Task: estimate the LDA result for tetragonal (P42/nmc) HfO2 with Si on 6.25% of the cation sites and Sn on 6.25% of the cation sites (stress-free, one quasi-random Hf28Si2Sn2O64 cell) (remark: the same calculation in r2SCAN+rVV10 missed its lab check; the polar phase is strongly distorted; the tetragonal cell is distorted, and is tetragonal only on average).
Answer: energy relative to the polar Pca21 phase -31.3 meV per formula unit

Task: estimate the B3LYP-D4/C-PCM result for the third TS in the Si-Sn bond-breaking reaction between HF2⁻(aq) and the SiGeSn model cluster SiH2(OH)-SnH3 (3 further explicit waters, etchant at 1 mol/L, associative path; at this point: Si-F forms and H transfer).
Answer: Si-Sn distance (bond to the leaving group) 4.945 Å, magnitude of the imaginary frequency 197 cm-1, Si-F distance (forming bond) 2.222 Å and angle between the forming bond and the bond to the leaving group 85 degrees

Q: What does r²SCAN give for a free-standing 1.12 nm thick (110) film of W in Im-3m (5 atomic layers, with 7 H atoms/nm² adsorbed in an ordered layer on the top face)?
A: The height of H above the film's highest atom is 1.06 Å and the shortest distance from adsorbed H to W is 1.92 Å.

Task: estimate the RPBE//rev-vdW-DF2 result for Ni(CO)4 adsorbed on the Si-terminated NiSi2(111) surface pre-covered by 15.6 Ni nm⁻² (1.15 nm² cell) (remark: the same calculation in rev-vdW-DF2 missed its lab check on clean surfaces; an adsorbed state may be short-lived; it may split as it lands).
Answer: adsorption energy (negative if bound) 0.08 eV

Task: estimate the PBEsol at r²SCAN's lattice result for an interstitial Mg atom in diamond cubic Si (charge +1, Td symmetry, atom: the defect's Mg, with 10 Si as neighbours) (remark: may depend on the cell's size and k-points).
Answer: single-atom (Einstein) wavenumber (stiffest axis, with all other atoms held) 310 cm-1

Q: What does HSE06 on r²SCAN+rVV10 geometries give for the (10-10) 180° domain wall in R3c LiTaO3 (the X wall, at +3% biaxial strain across the polar axis) (remark: not checked against measurements; the cell's two walls differ)?
A: The barrier for the whole wall to move one step is 7.0 mJ/m².

Task: estimate the HSE06 result for Cl on O's site next to Si on Al's site in α-Al2O3 in R-3c (in its lowest form at each charge) (remark: not checked against measurements).
Answer: transition level above valence band (0/-1) 7.24 eV, pressure coefficient of the transition level's height above the valence band (0/-1) 22 meV/GPa and pressure coefficient of the transition level's depth below the conduction band (0/-1) 29 meV/GPa

Q: What does binary-encounter-Bethe (BEB) theory on Hartree-Fock orbitals with an ωB97M-V threshold give for gaseous VI3 (name: vanadium triiodide) (remark: not checked against measurements; its ionization threshold is unsure)?
A: The total electron-impact ionization cross section at 10 eV is 0.0765 Å².